Computed values

reaction MoH2(Cp)* → MoH2* + (Cp)* on Mo(110) by r2SCAN+rVV10//rev-vdW-DF2 (remark: the same calculation in rev-vdW-DF2 missed its lab check) → activation barrier relative to the adsorbed reactant 0.43 eV